Calculated properties

RPA@r2SCAN gives MoCo2Cu in I4/mmm (remark: doubtful: it includes the strain energy of another functional's geometry) a ΔH_f of 0.15 eV per atom.

r2SCAN gives γ''-NbNi3 in I4/mmm ((001) in-plane biaxial strain of -0.75%) a strain component in the direction normal to (001) of 0.787 %.

revTPSS predicts that MoNb3Ru2 in P4/mmm (under biaxial strain of +2% in the (001) plane, other dimensions fixed) has a density of states N(E) averaged over approximately E_F ± 0.2 eV of 0.822 states/eV per atom.

LDA predicts that Cr3C2 in P4/mbm has a density of states N(E) averaged over approximately E_F ± 0.2 eV of 0.940 states/eV per atom.

PBEsol predicts that GdMnRuSn2 in I-4m2 has a ΔH_f of -0.26 eV per atom.

HSE12s gives Co2PbV in Fm-3m (remark: doubtful) an elastic stiffness coefficient c13 of 68.97 GPa, an elastic stiffness coefficient c33 of 72.46 GPa and an elastic stiffness coefficient c44 of 69.23 GPa.

PBEsol predicts that AsSb2SeY4 in P2/m has a Debye temperature from elastic constants of 307.5 K.

PBEsol+SOC gives MoPd5 in P-62m a density of states N(E) averaged over approximately E_F ± 0.2 eV of 0.998 states/eV per atom.

LDA gives trigonal selenium (remark: doubtful: it relaxed to a cell whose proportions differ from the given one's by over 8%) an electron band mass of 0.05 m_e.

r2SCAN-L gives FeMo4 in I4/m a density of states N(E) averaged over approximately E_F ± 0.2 eV of 0.750 states/eV per atom, a spin polarization near the Fermi level of 16.88 % and a largest on-site spin moment of 2.391 μB.

r2SCAN+rVV10 predicts that Sc4MnPd2Zn in R-3m has a cell volume per atom of 17.2 Å^3/atom.

r2SCAN gives Re3S6Se2V in P3m1 (remark: doubtful: it includes the strain energy of another functional's geometry) a ΔH_f of -0.47 eV per atom.

r2SCAN+D3(BJ) gives gray As in R-3m (+2.4% biaxial strain in the (0001) plane) an E_strain of 11.21 meV atom⁻¹ and a mean in-plane stress σ_∥ (positive = tensile) of 3.446 GPa.

HISS gives Ni3Co in P63/mmc (-1.2% biaxial strain in the (0001) plane) (remark: doubtful: the run may have ended in a false, metastable or unconverged electronic or spin state) a magnetization M of 1.06 μB/atom. As measured, unstrained Co0.25Ni0.75 (alloy, fcc, Fm-3m) has a saturation moment per atom of 0.876 μB (298 K).

HSE06 gives CGeZr2 MAX phase ((0001) in-plane biaxial strain of +1.5%) a cell volume per atom of 16.7 Å^3/atom.

r2SCAN gives Cu2InAlO4 in P2/m (+1% biaxial strain in the (100) plane, other dimensions held) an E_strain of 2.585 meV atom⁻¹ and a mean in-plane stress σ_∥ (positive = tensile) of 3.873 GPa.